First-principles data

Calculations on tetragonal LaGeTe (space group I4/mmm, #139) with PBE yield a volume of 28.6 Å³ per atom.

Calculations on Rb2HfAs2 (space group Ibam) with PBE yield a volume of 37.3 Å³ per atom.